First-principles data

the gas-phase DI channel e⁻ + MoHCl4 → 2e⁻ + MoCl4⁺ + H was studied in ωB97M-V//ωB97X-D3(BJ) (remark: not checked against measurements), where its reaction threshold energy from thermochemistry at 0 K equals 10.21 eV. Within r2SCAN-D4//ωB97X-D3(BJ), the gas-phase dissociative ionization e⁻ + GaMe(vinyl) → Ga(vinyl) + CH3⁺ + 2 e⁻ (remark: not checked against measurements) is found to have a reaction threshold energy from thermochemistry at 0 K of 11.55 eV.